DFT results

crystal & space group & case & theory & remark & result \\
\hline
Cd4OS3 & Pmn21 & +3% uniaxial strain along [100] & LC-ωPBE & - & computed smallest direct gap 6.768 eV \\
Au7Cu2In2 & #71 & - & r²SCAN & - & lattice constant a 3.760 Å; lattice constant b 8.122 Å; lattice constant c 12.90 Å; density 14.63 g/cm³; mean distance to the nearest neighbour 2.743 Å; shortest distance from In to its first shell of neighbours 2.810 Å \\
CoNiAl2 & I4/mmm & - & PET-OMat-S (machine-learned potential) & - & volume 11.9 Å³/atom \\
2H-NbSe2 & P63/mmc & +4.5% uniaxial strain along [1-100], other dimensions held & MS-B86bl & - & density of states within about 0.2 eV of the Fermi level 0.962 states/eV per atom \\
InGaAl4N2P4 & #8 & - & GGA-PBEsol & - & computed smallest direct gap 0.702 eV \\
CaI2 & Pnma & - & GGA-PBEsol & - & volume 40.2 Å³/atom \\
Co2Ag3 & R-3m & - & GGA-PBEsol & - & volume 14.3 Å³/atom \\
Mg2AgF5 & #63 & under biaxial strain of +2% in the (001) plane & HISS+SOC & - & computed smallest direct gap 5.261 eV; energy relative to the unstrained cell 4.105 meV/atom; mean in-plane stress, positive in tension 2.574 GPa \\
Sr4Sn3O10 & I4/mmm & +1.6% biaxial strain in the (100) plane & rigid-ion Morse (force field) & - & energy relative to the unstrained cell 5.924 meV/atom; mean in-plane stress, positive in tension 4.061 GPa \\
B6NP5 & #25 & - & PET-OMat-S (machine-learned potential) & - & formation energy -0.36 eV/atom \\
Nb2S3Te & - & sheet, +1.6% uniaxial strain along a shortest lattice vector & HSE & doubtful & work function 6.02 eV \\
MgY2 & #139 & cell parameters taken from MgLa2 & SevenNet-0 (machine-learned potential) & doubtful: it relaxed to a cell whose proportions differ from the given one's by over 8% & bulk modulus 29 GPa \\